We ran PET-OMat, harmonic, on a structure that the potential relaxed and DFT didn't on W2NiO6 (P42/mnm, no. 136) and found that its lowest optical phonon at Γ (negative if imaginary) by a learned potential is 84 cm⁻¹, its highest phonon at Γ without the LO shift by a learned potential is 826 cm⁻¹, its lowest phonon among the waves that double the cell (negative if imaginary) by a learned potential is 53 cm⁻¹, its most imaginary phonon (negative, or 0 if there is none) by a learned potential is 0 cm⁻¹, its top of the phonon spectrum by a learned potential is 840 cm⁻¹ and its mean phonon frequency by a learned potential is 371 cm⁻¹.
We ran r2SCAN meta-GGA on SrGeRuO5 (C2/c, no. 15) and found that its density is 5.52 g/cm³, its energy above competing phases is 18 meV/atom and its cohesive energy is 5.28 eV/atom.
We ran r2SCAN meta-GGA on GaZn2Sc (P3m1, no. 156) and found that its density is 6.05 g/cm³, its energy above competing phases is 32 meV/atom, its cohesive energy is 2.89 eV/atom and its states at Fermi level is 0.22 per eV per atom.
We ran r²SCAN+rVV10 on BiCrBPTe6 (R3) and found that its volume is 29 Å³/atom.
We ran HSE06 hybrid DFT on HgP2 (P63/mmc, no. 194) and found that its computed band gap is 0.4 eV.
When the (110) surface of MnFe2 (I4/mmm) is calculated with r2SCAN meta-GGA, the surface energy is 2.1 J/m2.
When V4Ti8Sr11NaN24 (P4mm, no. 99) is calculated with DFT (PBEsol), the volume is 14 Å³/atom.
When Sr3O6S (C2/m, no. 12) is calculated with r2SCAN meta-GGA, the density is 4.21 g/cm³, the energy above competing phases is 55 meV/atom and the cohesive energy is 5.13 eV/atom.
When Ga3Ge2 (C2/c, no. 15) is calculated with r2SCAN meta-GGA, the net moment is 0.0 μB/atom.
We ran r²SCAN+U+rVV10 on TiCO3 (P-1) and found that its volume is 11 Å³/atom.
We ran r²SCAN+rVV10 on ZnHfRuO6 (P212121) and found that its volume is 11 Å³/atom.
We ran r2SCAN meta-GGA on Cr8Cd3GeS16 (P-4m2, no. 115) and found that its largest atomic moment is 2.82 μB, its magnetisation is 0.51 T and its lead of parallel spins over the best other order is 13 meV per magnetic atom.